Calculated properties

SbBO₃, substitutional Zn impurity at the Sb site in a sheet, 1/6 substitution by r²SCAN (remark: doubtful) → ionization potential 6.2 eV
thallium(I) fluoride (010) (space group Pmmn, no. 59), 17.8 Å thick film by HSE06 → ionization potential 6.2 eV
Ge2SeTe (space group Pmc21), sheet, 3 layers by SCAN (remark: doubtful: the cells may differ in a second way, such as a distortion that only some of them made, so their differences needn't come from the stated change) → ionization potential 4.4 eV
rhodium(III) bromide (space group C2/m, no. 12), ultrathin sheet, N = 2 layers by r2SCAN+D3(BJ) → ionization potential 6.4 eV
Na₂TlNbO₄ (sodium thallium niobium oxide) (space group I4̄2m, no. 121), (100) surface plane, 11.8 Å thick film by PBEsol → ionization potential 6.2 eV
BeCd₃S₄ (beryllium cadmium sulfide) (space group I4̄2m, no. 121), (100) surface plane, 8.4 Å thick film by r2SCAN+rVV10 → ionization potential 6.3 eV
InSbSSe₂, ultrathin sheet by HSE06 (remark: doubtful) → ionization potential 5.7 eV
boron monoselenide, neutral Se-site vacancy in a sheet, 36-atom supercell by WC → ionization potential 4.5 eV
tin monosulfide (space group Cmc2₁, no. 36), ultrathin sheet, N = 3 layers by r2SCAN+rVV10 → ionization potential 4.8 eV; vs expt.: SnS (Pnma): ionisation energy = 4.71 eV (single crystal, 300 K, XPS)
ThRhSb (space group F-43m), (110) surface, 4.7 Å film by PBEsol → ionization potential 3.6 eV
chromium antimony trisulfide (001) (space group Pnma, no. 62), 6.3 Å thick film by HSE06 → ionization potential 5.7 eV
GeSiN₂O (010) (space group Cc, no. 9), 8.5 Å thick film by LDA → ionization potential 6.8 eV
MgZn5Se4Te2 (space group P31m), (10-10) surface, 12.4 Å film by TM → ionization potential 5.7 eV
CsRb₂LaF₆ (cesium rubidium lanthanum fluoride) (space group C2/m, no. 12), (010) surface plane, 14.0 Å thick film by HSEsol → ionization potential 8.3 eV
scandium dioxide (010) (space group C2/m, no. 12), 8.4 Å thick film by r2SCAN+D3(BJ) → ionization potential 4.8 eV
TlCrO2Cl2 (space group Pmm2), sheet, 1 layer by LDA (remark: doubtful) → ionization potential 5.9 eV
TaOsSb (space group F-43m), (110) surface, 10.9 Å film by HSE06 → ionization potential 4.3 eV
Al₂BiSbO₈ (010) (space group Cmmm, no. 65), 9.8 Å thick film by HSE06 → ionization potential 8.8 eV
LuSeO₃F (010) (space group P2₁/m, no. 11), 10.3 Å thick film by HISS → ionization potential 8.1 eV
zircon lutetium orthovanadate (100), 7.0 Å thick film by HSE06 → ionization potential 8.5 eV
Ba2Bi2O2Te3 (space group C2/m), (010) surface, 8.7 Å film by PBEsol+D3(BJ) → ionization potential 4.3 eV
nickel tungstate (001) (space group P2₁/c, no. 14), 5.0 Å thick film by r2SCAN+SOC → ionization potential 7.0 eV
Ba2NbN3 (space group C2/c), (001) surface, 19.7 Å film by r2SCAN+D3(BJ) → ionization potential 3.7 eV
barium oxide (101̄0) (space group P6₃/mmc, no. 194), 15.6 Å thick film by rVV10 → ionization potential 3.0 eV; vs expt.: BaO (Fm-3m): ionisation energy = 5 eV (photoemission threshold)